Simulation summary

transition-state theory on rev-vdW-DF2//r2SCAN+rVV10 (no better than guessing on published processes) run on bare Cu(111) as against amorphous SiO2 with 4.1 × 10¹⁴ OH/cm², initial uptake of pentakis(dimethylamido)tantalum after the inhibitor acetic acid (100 Pa; a full layer wherever it stays), precursor at 10 Pa (remark: this method missed its lab check on sticking probabilities; first steps on ideal surfaces, not a film's selectivity; one patch of a glass that a learned potential made; the limits are for a further step that takes 1 s or no time; the slab has a lower form; this approach missed its lab check on selectivity; uptake on Cu(111) is rough) finished: lower limit of log10 of the uptake rate on Cu(111) over that on SiO2 (150 °C) = -12.6, upper limit of log10 of the uptake rate on Cu(111) over that on SiO2 (150 °C) = -4.6